rev-vdW-DF2 gives ZrSnS4 (P-3m1) a formation energy from the elements of -1.1 eV atom⁻¹. Measurements on SiC (β, F-43m) find a formation enthalpy of -66.88 kJ/mol (298 K). DFT (PBEsol) predicts that B1 carborundum (remark: doubtful: it includes the strain energy of another functional's geometry) has a formation energy from the elements of 0.4 eV atom⁻¹. PET-OMat-S (machine-learned potential) predicts that Mn4InAlC2 (P-6m2) has a formation energy from the elements of -0.1 eV atom⁻¹. In the lab, TiO2 (I41/amd) shows a formation enthalpy of -939.7 kJ/mol (anatase, 298 K). DFT (PBEsol) gives anatase titania (I41/amd) a formation energy from the elements of -3.1 eV atom⁻¹. DFT (PBE) gives Sc2CS (P3m1) a formation energy from the elements of -0.9 eV atom⁻¹. MACE-MPA-0 (machine-learned potential) gives W2Nb2GeSi7 (Pm) a formation energy from the elements of -0.4 eV atom⁻¹. SevenNet-l3i5 (machine-learned potential) gives CaPbSn2O6 (P4mm) a formation energy from the elements of -1.7 eV atom⁻¹. DFT (PBE) gives ZrCrN2 (P-3m1) (remark: not the ground state) a formation energy from the elements of -0.8 eV atom⁻¹. PET-OMat-S (machine-learned potential) gives LaNiCoGe2 (I-4m2) a formation energy from the elements of -0.6 eV atom⁻¹. SevenNet-0 (machine-learned potential) gives NiAl2 (Fm-3m) a formation energy from the elements of -0.5 eV atom⁻¹. PBE+D3(BJ) gives TlGaSeTe (P-6m2) a formation energy from the elements of -0.2 eV atom⁻¹. r2SCAN+rVV10 predicts that Pb3Zr2TiO9 (Amm2) has a formation energy from the elements of -2.7 eV atom⁻¹. SevenNet-0 (machine-learned potential) predicts that Nd2S2Te (P-3m1) has a formation energy from the elements of -1.9 eV atom⁻¹. PET-MAD-S 1.6 (machine-learned potential) predicts that YScAlN3 (P3m1) has a formation energy from the elements of -1.7 eV atom⁻¹. DFT (PBEsol) gives InCoO3 (Pm-3m) a formation energy from the elements of -0.9 eV atom⁻¹. r2SCAN+D4 predicts that Cu4SiCS6 (C2) (remark: doubtful: it includes the strain energy of another functional's geometry) has a formation energy from the elements of -0.2 eV atom⁻¹. rev-vdW-DF2 predicts that PtPdTeSe3 (Pc) has a formation energy from the elements of -0.2 eV atom⁻¹. PBE+D3(BJ) gives CuBiAsCl (P3m1) a formation energy from the elements of -0.2 eV atom⁻¹. DFT (PBE) gives TiPt2NiSi4 (Pm) a formation energy from the elements of -0.5 eV atom⁻¹. DFT (PBEsol) gives IrNi2Cu2 (R-3m) a formation energy from the elements of 0.0 eV atom⁻¹. r2SCAN meta-GGA gives Ba2OsInO6 (Fm-3m) (remark: not the ground state) a formation energy from the elements of -2.2 eV atom⁻¹. DFT (PBEsol) predicts that AuInSe2 (P3m1) has a formation energy from the elements of -0.2 eV atom⁻¹. revPBE predicts that NiCuAl3 (P-3m1) (remark: doubtful: it includes the strain energy of another functional's geometry) has a formation energy from the elements of -0.4 eV atom⁻¹. DFT (PBE) gives L12 NbRu3 a formation energy from the elements of -0.1 eV atom⁻¹. PET-OMAD-S (machine-learned potential) gives NaRbAu2 (Fm-3m) a formation energy from the elements of 0.0 eV atom⁻¹. PET-OMat-S (machine-learned potential) predicts that KHgAs (P63mc) has a formation energy from the elements of -0.3 eV atom⁻¹. DFT-LDA predicts that ScTaSnAs (Pmmn) (remark: doubtful: it includes the strain energy of another functional's geometry) has a formation energy from the elements of -0.4 eV atom⁻¹. WC gives InGa3Al2As6 (Cm) (remark: doubtful: it includes the strain energy of another functional's geometry) a formation energy from the elements of -0.3 eV atom⁻¹. r2SCAN meta-GGA gives Rb2KInF6 (Fm-3m) a formation energy from the elements of -3.0 eV atom⁻¹. r2SCAN+rVV10 predicts that InB2N3 (P63/mcm) (remark: doubtful: it includes the strain energy of another functional's geometry) has a formation energy from the elements of -0.7 eV atom⁻¹. DFT (PBE) predicts that Mo2Ni3Sn (P63/mmc) has a formation energy from the elements of 0.0 eV atom⁻¹. DFT (PBEsol) predicts that TaOSe (Pmn21) has a formation energy from the elements of -1.4 eV atom⁻¹.